Calculated properties

Formula & Space group & Case & Method & Remark & Result \\
\hline
Al$_2$InP$_3$ & P3m1 & - & r²SCAN & - & hole mass (harmonic mean over directions) 0.328 m_e \\
AlO$_4$Ta & P2$_1$ & - & DFT-LDA & doubtful & hole mass (harmonic mean over directions) 2.268 m_e \\
BrCuTe$_2$ & P2$_1$/c & on the lattice of CuTe2I & PBE+D3(BJ) & - & hole mass (harmonic mean over directions) 1.623 m_e \\
AlGa$_2$InO$_6$ & Cm & - & GGA-PBE & - & hole mass (harmonic mean over directions) 5.573 m_e \\
BeCd$_3$S$_2$Se$_2$ & P3m1 & -0.5% biaxial strain in the (11-20) plane & GLLB-SC & - & hole mass (harmonic mean over directions) 0.473 m_e \\
Cs2SnBr3I3 & R3m & +2% biaxial strain in the (11-20) plane, other dimensions held & GGA-PBEsol & - & hole mass (harmonic mean over directions) 0.669 m_e; energy relative to the unstrained cell 2.081 meV/atom; mean in-plane stress, positive in tension 0.419 GPa \\
AlAsGaP & Pm & - & GGA-PBEsol & - & hole mass (harmonic mean over directions) 0.216 m_e \\
Li2TeO3 & Cc & +1% biaxial strain in the (100) plane, other dimensions held & GGA-PBE & doubtful & hole mass (harmonic mean over directions) 2.270 m_e \\
Ge$_2$S$_5$Sb$_2$ & P-3m1 & - & GGA-PBE & - & hole mass (harmonic mean over directions) 0.361 m_e \\
AlN & - & +2.4% shear strain between [0001] and [11-20] & PW91 & - & hole mass (harmonic mean over directions) 0.697 m_e; energy relative to the unstrained cell 2.167 meV/atom; shear stress 2.678 GPa \\
BaO$_6$SrTi$_2$ & P4/mmm & -1.5% biaxial strain in the (001) plane & DFT-LDA & doubtful & hole mass (harmonic mean over directions) 1.121 m_e \\
Cd4Al6O12S & I-43m & - & PW91 & doubtful & hole mass (harmonic mean over directions) 5.374 m_e \\
NaSbTe2 & P3m1 & - & LAK & doubtful & hole mass (harmonic mean over directions) 0.124 m_e \\
W2Mo2S3Te5 & Pm & +1.5% uniaxial strain along [100], other dimensions held & r2SCAN+D3(BJ) & - & hole mass (harmonic mean over directions) 1.562 m_e; energy relative to the unstrained cell 2.353 meV/atom; uniaxial stress, positive in tension 2.271 GPa \\
AsBiS$_6$SnTl$_2$ & P3 & - & DFT-LDA & - & hole mass (harmonic mean over directions) 0.866 m_e \\
O$_6$TiZn$_2$Zr & C2/m & -1% biaxial strain in the (001) plane & GGA-PBEsol & doubtful & hole mass (harmonic mean over directions) 0.865 m_e \\